Simulation summary

crystal  symmetry  case  theory  remark  result
CN adspecies on the Si termination of NbSi₂(101̄2)  -  -  rev-vdW-DF2  -  shortest C–Nb bond length between adsorbate and surface 2.11 Å; shortest N–Si bond length between adsorbate and surface 1.86 Å; shortest N–Nb bond length between adsorbate and surface 2.29 Å; C–N bond length in the adsorbate 1.26 Å
bare Mo(110)  -  reaction [C4H9O3P]H* + MoCl5 → [C4H9O3P]MoCl4* + HCl at a full inhibitor layer of butylphosphonic acid (bound by BuPO3H2 → PC4H10O3* + ½ H2; 5.9 per nm²), less one molecule per cell,, 1.54 nm² cell, gas at 10 Pa  transition-state theory on rev-vdW-DF2//r2SCAN+rVV10  not checked against measurements; each molecule is taken to wait as the bound ion; from a constrained structure, not a true saddle; the adsorbed precursor is ionized, so this holds only at about one per cell; the reference layer relaxed to a lower form; with estimated vibrations  log10(r_net / s⁻¹) per site at 250 °C, competing reactions neglected -15.2; log10(r_net / s⁻¹) per site at 400 °C, competing reactions neglected -9.5; log10(r_net / s⁻¹) per site at 550 °C, competing reactions neglected -7.7
platinum (Pt)  Fm3̄m, No. 225  molybdenum replacing platinum at the intrinsic stacking fault on the (111) plane  RPBE on r2SCAN geometries  not checked against measurements  segregation energy at the site closest to the fault plane (negative = bound) -0.055 eV
Rb–Rb pair (neutral atoms, isolated)  -  lowest electronic state found, relative to the separate atoms  scalar-relativistic PBE0  not checked against measurements  interaction potential at an internuclear distance of 0.7 Å 691.0 eV; interaction potential at an internuclear distance of 0.8 Å 437.0 eV; interaction potential at an internuclear distance of 0.9 Å 291.3 eV; interaction potential at an internuclear distance of 1 Å 199.7 eV; interaction potential at an internuclear distance of 1.1 Å 139.2 eV; interaction potential at an internuclear distance of 1.2 Å 98.95 eV
(Zn, Ta) co-doped rutile TiO₂ with 2 Zn and 4 Ta on Ti sites in 12 formula units  -  lowest arrangement found, stress-free, space group Cmm2, the ideal rutile cell's axes a ≤ b  GGA-PBEsol  not checked against measurements; undoped rutile TiO2 comes out much too soft; includes local shifts around the defects  avg. Ti polar shift ∥ a 0.000 Å; b component of the average Ti polar displacement 0.000 Å; average Ti polar off-centering along c 0.051 Å; P_ionic from formal oxidation states 5.1 μC/cm2
the reaction Al(C2H5)2(EtCp)* → Al(C2H5)2* + (EtCp)* on Al/Ir-terminated IrAl(110)  -  -  optB88-vdW//rev-vdW-DF2  the same calculation in rev-vdW-DF2 missed its lab check  ETS − EIS, with the adsorbed reactant as initial state 0.64 eV; transition-state energy referenced to the vapour-phase reactant -2.43 eV
gaseous CH2OMe  -  name: methoxymethyl radical  binary-encounter-Bethe (BEB) theory on Hartree-Fock orbitals with an ωB97M-V threshold  not checked against measurements  total electron-impact ionization cross section at 8 eV 0.0381 Å²; total electron-impact ionization cross section at 10 eV 0.242 Å²; total electron-impact ionization cross section at 12 eV 0.428 Å²; total electron-impact ionization cross section at 15 eV 0.830 Å²; total electron-impact ionization cross section at 20 eV 2.03 Å²; total electron-impact ionization cross section at 30 eV 4.21 Å²
amorphous In-Zn mixed oxide with a molar In-to-Zn ratio of 1:2  -  O atom (neighbours In at 2.08 Å (which has 5 O), In at 2.17 Å (4 O), In at 2.19 Å (5 O); 2.56 Å from the defect) at an O vacancy (charge +1; the missing O was bonded to 2 In and 2 Zn; nearest metals In at 1.7 Å, Zn at 2.2 Å, Zn at 2.5 Å, In at 2.6 Å and Zn at 2.9 Å)  r2SCAN meta-GGA  a learned potential made the glass; it may ionize in a larger cell; this form is never the stable one in HSE06  spin-up minus spin-down s-electron count in the atomic PAW sphere 0.006 electrons; atomic p spin population (PAW sphere) 0.061 electrons
zinc monoxide (ZnO)  P6₃mc, No. 186  wurtzite structure, in tension along [0001], other stresses relaxed  r2SCAN meta-GGA  not checked against measurements  engineering strain corresponding to the ideal tensile strength 16.6 %
amorphous oxide with a metal composition of In:Ga:Zn = 1:2:1  -  O atom (neighbours Zn at 1.83 Å (which has 3 O), Ga at 1.88 Å (5 O), Zn at 2.15 Å (5 O), In at 2.33 Å (6 O); 2.44 Å from the defect) at an O vacancy holding one H (charge -1; as H on metal; the missing O was bonded to 1 Ga and 3 Zn; nearest metals Zn at 1.7 Å, Zn at 1.8 Å, Zn at 2.3 Å, Ga at 2.8 Å and In at 3.5 Å)  HSE06 ΔSCF on r2SCAN geometries  not checked against measurements; a learned potential made the glass; metals trap two of the electrons, and in HSE06 such forms are almost never as stable as charge +1; without the cell's charged background, about 0.2 eV higher per unit of positive charge  O 1s binding energy relative to the average for oxygen in the defect-free film -0.02 eV
gas-phase dissociative ionization e⁻ + Si(nPr) → Si⁺ + nPr + 2 e⁻  -  -  B2GP-PLYP-D3(BJ)//ωB97X-D3(BJ)  not checked against measurements  thermodynamic threshold (T = 0 K) 10.77 eV
amorphous In-Zn mixed oxide with a molar In-to-Zn ratio of 1:1  -  O atom (bonded to 1 In and 2 Zn; 3.21 Å from the defect) at an O vacancy (charge 0; the missing O was bonded to 2 In and 1 Zn; nearest metals In at 1.7 Å, Zn at 2.0 Å, In at 2.2 Å, In at 3.1 Å and Zn at 3.8 Å)  LAK on r2SCAN geometries  such values missed their lab check; a learned potential made the glass  nuclear quadrupole coupling constant C_Q of ¹⁷O 3.94 MHz
Sc/V co-doped tetragonal ZrO₂ (P42/nmc) with 3.12% Sc and 3.12% V on the cation sites  -  stress-free, one quasi-random Zr30ScVO64 cell  r2SCAN+rVV10  -  cell volume divided by the number of cation sites 33.49 Å³
gaseous [Lu(OH)3]2  -  -  PBE0-D3(BJ)  -  closest Lu-O separation between the central atom and its ligands 1.986 Å; longest Lu–O distance from central atom to ligand 2.191 Å; partial charge on the central Lu from IAO population analysis 1.34 e; QTAIM atomic charge q(Lu) at the central atom 2.24 e; M···M distance (M = central atom) 3.432 Å
reaction 1/2 [RhCl3]2(g) + Si2H6(g) → RhSi(s) + SiHCl3(g) + 5/2 H2(g)  -  -  r2SCAN+rVV10//rev-vdW-DF2  this method missed its lab check, putting depositions too far uphill  electronic reaction energy ΔEr -6.16 eV; Gibbs free energy of reaction at 200 °C and 1 bar partial pressure of each gas -7.10 eV; Gibbs free energy of reaction at 300 °C and 1 bar partial pressure of each gas -7.27 eV; Gibbs free energy of reaction at 400 °C and 1 bar partial pressure of each gas -7.44 eV
amorphous InGaZnO₄ with a surface OH density of 6.9 nm⁻²  -  S atom (in SH; bonded to H, and to Zn of the surface; accepting 2 H bonds from O, donating an H bond to O) of reacted H2S (split into SH (on Zn) and H (on O)), coverage 0.86 per nm²  r2SCAN+rVV10  one small patch, and a learned potential made the glass; the surface is metastable, as it has a lower form; other products may be lower  r(S-H) 1.35 Å; S–Zn bond length to the surface 2.28 Å; shortest H···acceptor distance among hydrogen bonds accepted from O 2.19 Å; H···O hydrogen-bond length (as donor) 2.30 Å; vertical position with respect to the top non-H surface atom prior to adsorption -1.1 Å
amorphous oxide with a metal composition of In:Ga:Zn = 1:3:2  -  O atom (neighbours Ga at 1.93 Å (which has 5 O), Ga at 1.93 Å (5 O), In at 2.09 Å (5 O); 3.69 Å from the defect) at an O vacancy (charge +1; the missing O was bonded to 1 In, 1 Ga and 1 Zn; nearest metals In at 2.3 Å, Zn at 2.3 Å, Ga at 2.6 Å, Zn at 3.2 Å and Ga at 3.6 Å)  LAK on r2SCAN geometries  not checked against measurements; a learned potential made the glass; it may ionize in a larger cell; this form is never the stable one in HSE06  isotropic ¹⁷O hyperfine constant a_iso -50.9 MHz; smallest-magnitude principal value of the ¹⁷O hyperfine tensor -38.9 MHz; ¹⁷O hyperfine tensor eigenvalue of second-largest magnitude -39.5 MHz; oxygen-17 principal hyperfine parameter A of largest magnitude -74.3 MHz
one Ga atom on unsupported monolayer h-BN with one missing B atom  -  -  r2SCAN+rVV10  not checked against measurements; leaving the opening costs more  activation energy for penetration of the sheet from the site where it lands 0.44 eV
amorphous SiO2 with 4.1 Si-CH3 per nm²  -  C atom (bonded to 3 H and Al; one of 2 alike) of intact adsorbed AlMe2(OiPr), coverage 0.69 per nm²  PBEsol ΔSCF on r2SCAN+rVV10 geometries  its lab check passed, but had no case like this; one small patch, and a learned potential made the glass  C 1s BE (vs. E_vac of the adsorbate-free surface, one-point calibration to experiment) 288.06 eV
hydroxylated monoclinic HfO2(-111), with 2.3 terminal OH and 2.3 bridging OH per nm²  -  C atom (in C6H15HfN2; bonded to H, N, C and Hf) of the adsorbed product of the step O-Hf(NEtMe)3* → O-Hf(NEtMe)(NMeCHMe)* + HNEtMe (earlier: Hf(NEtMe)4 binds at O-H and loses NEtMe as HNEtMe), coverage 0.76 per nm²  PBEsol ΔSCF on r2SCAN+rVV10 geometries  its lab check passed, but had no case like this; the product may have lower forms  C 1s BE (vs. E_vac of the adsorbate-free surface, one-point calibration to experiment) 288.80 eV
free pair of neutral hydrogen and chromium atoms  -  lowest electronic state found, spin-unrestricted  scalar-relativistic CCSD(T)  unlike r2SCAN's  excess of α over β electrons at an interatomic distance of 0.5 Å 3; excess of α over β electrons at an interatomic distance of 0.6 Å 3
gaseous TeH  -  name: tellurium monohydride  ωB97X-D3(BJ)  -  Hirshfeld charge of the tellurium atom 0.00 e; Hirshfeld charge of the hydrogen atom 0.00 e; Hirshfeld spin population on the Te atom 0.98; Hirshfeld spin population on the H atom 0.02
amorphous In-Ga mixed oxide with a molar In-to-Ga ratio of 1:2  -  24 In atoms, defect-free, quenched sample 1  LAK on r2SCAN geometries  such values missed their lab check, which had only other elements; a learned potential made the glass  mean absolute ¹¹⁵In quadrupolar coupling constant C_Q over all sites 229 MHz; average absolute nuclear quadrupole coupling constant (C_Q) of ¹¹⁵In for the 10 sites with 5-fold oxygen coordination 240 MHz; average absolute nuclear quadrupole coupling constant (C_Q) of ¹¹⁵In for the 11 sites with 6-fold oxygen coordination 222 MHz
α-aluminum(III) oxide  R3̄c, No. 167  Si–vacancy defect pair (Si_{Al}–Va_{O}), charge 0, spin 1/2, about C1 symmetry  r2SCAN on HSE06 geometries  this charge is never the stable one  total spin population on the Al atoms 0.42 electrons; total spin population on the O atoms 0.32 electrons; total spin population on the Si atoms 0.26 electrons
sulfur at the coincidence-lattice interface of rhodium (111) with the titanium-terminated (111) face of TiN  -  one solute atom per 1.00 nm², matched at 16:13 surface cells, rotated by 13.9°, TiN strained by -0.4% and -0.4%  RPBE  the same calculation in r2SCAN missed its lab check; an idealized interface, with no sites tried inside the TiN; the conductor would break within itself first  change in ideal work of separation per segregant atom, Rice-Wang thermodynamic model, segregant on the Rh fracture surface (negative if embrittling) -2.66 eV
amorphous oxide with a metal composition of In:Ga:Zn = 5:1:6  -  Zn atom (neighbours O at 1.91, 1.94, 1.96 and 2.37 Å; nearest metal Zn at 2.72 Å; 3.84 Å from the defect) at an O vacancy holding one H (charge 0; as H on metal; the missing O was bonded to 3 In and 1 Zn; nearest metals Zn at 1.9 Å, In at 2.5 Å, Zn at 2.6 Å, In at 2.6 Å and In at 2.8 Å)  LAK on r2SCAN geometries  a learned potential made the glass; the structure isn't a minimum in HSE06; it may ionize in a larger cell; this form is never the stable one in HSE06  spin-up minus spin-down s-electron count in the atomic PAW sphere 0.026 electrons; atomic p spin population (PAW sphere) 0.024 electrons; d spin density integrated over the atom's PAW sphere 0.007 electrons
cobalt metal (Co)  Fm3̄m, No. 225  -  r2SCAN on rescaled PBEsol geometries  not checked against measurements  area-normalised bulk conductance in the ballistic limit ([11̄0] direction, 300 K) 1.30 ×10¹⁵ S/m²
trichromium silicide (Cr₃Si)  Pm3̄n, No. 223  random distribution of Cr on the Si sublattice, 6.2 per 100 lattice sites, or 25% of the Si sites  r2SCAN on PBEsol geometries  -  approximate percentage of the projected density of states at EF on Cr atoms 100 %; approximate percentage of the projected density of states at EF on Si atoms 0.0 %
freestanding Hf₀.₅Zr₀.₅O₂ membrane with (100) faces and 6 cation layers, derived from the polar oIII polymorph (Pca2_1)  -  polar axis c, Hf and Zr in alternate planes, 1×2 cell, bare, doped with 1 Sr for Hf and 1 O vacancy per 51 Å² cell, dopants in the second cation layer at the face with the lower vacuum level before doping  one-shot HSE06 on r2SCAN+rVV10 orbitals and geometries  not checked against measurements; includes a lasting rearrangement of the host  dissolution energy of rocksalt SrO with displaced host cations forming monoclinic HfO₂ 0.476 eV per Sr
a-Si₃N₄ with an areal density of 4.3 per nm² for NH₂ and 4.3 per nm² for NH  -  reaction N-H* + Ru(EtCp)2 → N-Ru(EtCp)* + EtCpH (Ru(EtCp)2 = bis(ethylcyclopentadienyl)ruthenium) at a full inhibitor layer of butylamine (bound by BuNH2 → C4H11N*; 1.7 per nm²), less one molecule per cell,, 1.16 nm² cell, gas at 10 Pa  transition-state theory on optB88-vdW//r2SCAN+rVV10  not checked against measurements; an unconfirmed saddle; its edge-sharing tetrahedra may be unusually reactive; one patch of a glass that a learned potential made; the slab has a lower form; with estimated vibrations  Ea(from adsorbed state, 250 °C) in the Arrhenius rate law 2.48 eV; log10 of the rate constant from the adsorbed state in s⁻¹ at 250 °C -11.0; log10 kr (reverse reaction, kr in s⁻¹) at 250 °C 10.8; log10 of the reactive sticking coefficient at 250 °C -17.7
(OH + H)/Si(100)-(2×1) at one pair per dimer with all OH along the same edge of the row  -  reaction O-H* + AlMe3 → O-AlMe2* + CH4 (first ligand exchange), 1.18 nm² cell  RPBE//r2SCAN+rVV10  not checked against measurements  energy of adsorption of the unreacted species (exothermic taken as negative) -0.16 eV; net energy change from isolated reactants to isolated products -1.72 eV; reaction energy from separated reactants to separated products at the most favorable site found -1.90 eV; reaction energy ΔEr before product desorption, referenced to the separated reactants -1.57 eV; ΔE_des (gaseous product) -0.15 eV
TiO₂ in the rutile structure  -  (100) film clamped to the lattice of RhO2, space group Pnn2  r2SCAN+rVV10  not checked against measurements  average Ti bond length 1.950 Å; minimum Ti bond distance d_min 1.883 Å; effective coordination number (ECN) of titanium 5.6; Δr_max(Ti) from the ideal site 0.14 Å; Δr_max(O) from the ideal site 0.03 Å